DFT results

Formula  Symmetry  Functional  Result
MnTi  Pm-3m  r2SCAN  ρ 6.16 g/cm³; energy above the convex hull of competing phases -27 meV atom⁻¹; cohesive energy (E_coh) 4.08 eV atom⁻¹; D(EF) 0.89 per eV per atom
ZnMgGd2  Fm-3m  r2SCAN  ρ 6.63 g/cm³; cohesive energy (E_coh) 2.98 eV atom⁻¹; D(EF) 0.647 per eV per atom
KClF2  P4/mmm  r2SCAN+rVV10  ρ 2.45 g/cm³; energy above the convex hull of competing phases 25 meV atom⁻¹; cohesive energy (E_coh) 2.83 eV atom⁻¹
Al2AgLiS4  Pc  r2SCAN+rVV10  ρ 3.03 g/cm³; energy above the convex hull of competing phases 1 meV atom⁻¹; cohesive energy (E_coh) 4.26 eV atom⁻¹